Simulation summary

Crystal, Space group, Case, Theory, Remark, Overall reaction energy per atom removed [eV]
CuCl bulk, F-43m, etch reaction CuCl(s) + 2 CO(g) → CuCl(CO)2(g), rev-vdW-DF2//r²SCAN+rVV10, only r2SCAN+rVV10 has a lab check's verdict, -0.31
Y₂O₃ bulk, Ia-3, etch reaction 1/2 Y2O3(s) + 3 CH3SH(g) → Y(SCH3)3(g) + 1.5 H2O(g), rev-vdW-DF2//r²SCAN+rVV10, only r2SCAN+rVV10 has a lab check's verdict, 3.69
adsorbate-free hexagonal La₂O₃(0001) surface, -, "reaction La* + 3 Htfac(g) → La vacancy holding 3 H + La(tfac)3(g) (tfac = trifluoroacetylacetonate) at a top La atom (originally bonded to 6 O), 1.20 nm^2 surface supercell", ωB97M-V//r²SCAN+rVV10, r2SCAN+rVV10 missed its lab check on which materials etch, -2.27
GaF₃ bulk, R-3c, etch reaction GaF3(s) + 3 H2O(g) → Ga(OH)3(g) + 3 HF(g), r²SCAN+rVV10, -, 3.61
amorphous form of HfOF₂, -, "reaction Hf* + 4 F* + 2 CO(g) → Hf vacancy + HfF4(CO)2(g) at a top Hf atom (originally bonded to 6 F), 1.39 nm^2 surface supercell", RPBE//r²SCAN+rVV10, not checked against measurements; one site of one small amorphous model, 0.61
"surface-fluorinated α-Al₂O₃(0001), 10.2 F nm⁻²", -, "reaction Al* + 3 F* + CH3CN(g) → Al vacancy + AlF3(CH3CN)(g) at a top Al atom (originally bonded to 3 F and 3 O), rebuilt surface structure, A_cell = 1.37 nm²", HSE06-D3(BJ)//r²SCAN+rVV10, "not checked against measurements; the surface has many rebuilt forms, and lower ones may exist", 3.13
CoCl2(10-14) with one added CoCl2 unit, -, "reaction Co* + 2 Cl* + CH3CN(g) → CoCl2(CH3CN)(g) at the added Co atom (originally bonded to 4 Cl), 1.49 nm² cell", RPBE//r²SCAN+rVV10, not checked against measurements; its electronic state is in doubt, -0.38
SnF₄ bulk, I4/mmm, etch reaction SnF4(s) + H2O(g) → SnF3(OH)(g) + HF(g), HSE06-D3(BJ)//r²SCAN+rVV10, only r2SCAN+rVV10 has a lab check's verdict, 1.92
β-ZrF4(100), -, "reaction Zr* + 4 F* + PEt3(g) → Zr vacancy + ZrF4(PEt3)(g) at a top Zr atom (originally bonded to 6 F), 1.54 nm² cell", HSE06-D3(BJ)//r²SCAN+rVV10, not checked against measurements, 2.12
bare (110) surface of rutile TiO₂, -, "reaction Ti* + 4 Htfac(g) → Ti vacancy holding 4 H + Ti(tfac)4(g) (tfac = trifluoroacetylacetonate) at a top Ti atom (originally bonded to 5 O), 1.15 nm^2 surface supercell", HSE06-D3(BJ)//r²SCAN+rVV10, r2SCAN+rVV10 missed its lab check on which materials etch; sensitive to the slab's thickness, -0.80
surface-fluorinated monoclinic ZrO₂(-111) (F coverage: 18.0 atoms/nm²), -, "reaction Zr* + 4 F* + 4 HNMe2(g) → Zr vacancy + Zr(NMe2)4(g) + 4 HF(g) at a top Zr atom (originally bonded to 6 F; already out on the surface, 6.4 Å from its lattice site), rebuilt surface structure, A_cell = 1.33 nm²", rev-vdW-DF2//r²SCAN+rVV10, "r2SCAN+rVV10 missed its lab check on which materials etch; the surface has many rebuilt forms, and lower ones may exist; the surface is metastable, as it has a lower form", 6.72
"SnO₂(110) (rutile, fluorinated, F coverage 9.3 nm⁻²)", -, "reaction Sn* + 4 F* + CO(g) → Sn vacancy + SnF4(CO)(g) at a top Sn atom (originally bonded to 5 O and 1 F), 1.29 nm^2 surface supercell", ωB97M-V//r²SCAN+rVV10, not checked against measurements; sensitive to the slab's thickness, 5.72
bulk LaF3, P-3c1, etch reaction LaF3(s) + 2 Hdmae(g) → LaF(dmae)2(g) + 2 HF(g) (dmae = 2-dimethylaminoethoxide), ωB97M-V//r²SCAN+rVV10, only r2SCAN+rVV10 has a lab check's verdict, 4.95
ScF3(100) at its sixfold site, -, "reaction Sc* + 3 F* + SiI4(g) → Sc vacancy + ScF2I(g) + SiFI3(g) at a top Sc atom (originally bonded to 6 F), 1.62 nm² cell", rev-vdW-DF2//r²SCAN+rVV10, r2SCAN+rVV10 missed its lab check on which materials etch; includes a rearrangement of the surface; the vacancy's form may be peculiar to r2SCAN+rVV10, 4.09
"α-AlF₃(01-12), six-coordinated site", -, "reaction Al* + 3 F* + en(g) → Al vacancy + AlF3(en)(g) (en = ethylenediamine) at a top Al atom (originally bonded to 6 F), 1.92 nm^2 surface supercell", rev-vdW-DF2//r²SCAN+rVV10, not checked against measurements, 2.86
"a-SiO₂, 1.4 free OH per square nanometre", -, "reaction Si* + 4 CH3COOH(g) → Si vacancy holding 4 H + Si(CH3COO)4(g) at a top Si atom (originally bonded to 4 O), 1.45 nm^2 surface supercell", rev-vdW-DF2//r²SCAN+rVV10, "r2SCAN+rVV10 missed its lab check on which materials etch; a state may be metastable; another Si also takes a fifth neighbour, which the equation doesn't show; one patch of a glass that a learned potential made; the site is in a strained three-membered ring; the surface is metastable, as it has a lower form", -1.51